Simulation summary

C12H19BO4 (P-1)
functional: r2SCAN+rVV10
theoretical band gap E_g: 3.70 eV

RbBaSb (P63/mmc)
functional: r2SCAN+rVV10
theoretical band gap E_g: 0.70 eV